Calculated properties

Calculations on GaBNP [P3m1] (at 5 gigapascals) with MACE-MPA-0 (machine-learned potential) (remark: without LO-TO splitting) yield a highest Γ-point phonon frequency of 603 cm^-1.

With PBE+D3(BJ), we obtain for Cd₂GeZnO₄ [Amm2] (at 6 gigapascals) a lattice parameter a of 4.190 angstrom, a unit-cell edge length b of 6.942 angstrom, a c-axis length of 6.691 angstrom, a crystallographic density Dx of 7.284 g/cc and an average distance from each atom to its closest neighbor of 2.053 angstrom.

With SevenNet-l3i5 (machine-learned potential), we obtain for W2Ni [Fm-3m] an enthalpy of formation of 0.68 eV/atom.

Calculations on Chevrel phase CaMo₆S₈ (uniaxially strained by +1.6% along [0001]) with PBEsol (remark: doubtful) yield an electronic density of states near the Fermi level (within about 0.4 eV) of 0.454 states/eV per atom.

Calculations on Ta₂AgLaO₇ [I-4m2] with PBEsol yield a lattice parameter a of 3.880 angstrom, a c-axis length of 21.18 angstrom, a crystallographic density Dx of 7.505 g/cc, an average distance from each atom to its closest neighbor of 2.030 angstrom, a shortest Ag–neighbor distance in the first coordination shell of 2.314 angstrom and a maximum first-shell bond length around silver of 2.314 angstrom.

With PBE+D3(BJ), we obtain for Nb2Mo2S3Se5 [P3m1] an atomic volume of 19.5 Å³/atom.

Calculations on MoWSe₄ [P-6m2] with optB88-vdW yield a minimum optical phonon frequency ω_min at the Γ point (imaginary modes negative) of 31.70 cm^-1.

Calculations on MoSnSeTe₃ [P3m1] with r²SCAN+rVV10 (remark: doubtful: it includes the strain energy of another functional's geometry) yield an enthalpy of formation of -0.14 eV/atom.